First-principles data

Compound  Symmetry  System  Functional  Result
Li2PdO2 (lithium palladium oxide)  Immm  -  DFT-PBE  formation energy -1.4 eV/atom
ordered Cs2Na0.5Li0.5SbCl6  I4/mmm  -3% uniaxial strain parallel to [001]  DFT-r2SCAN  computed smallest direct gap 1.371 eV
SnHfO4  P-421m  -1.5% uniaxial strain along [110]  DFT-r2SCAN  hole mass (harmonic mean over directions) 1.700 m_e; energy relative to the unstrained cell 3.598 meV/atom; uniaxial stress, positive in tension -5.955 GPa
In2GaAlO6  R3  -  PBE0@PBE  computed band gap 4.1 eV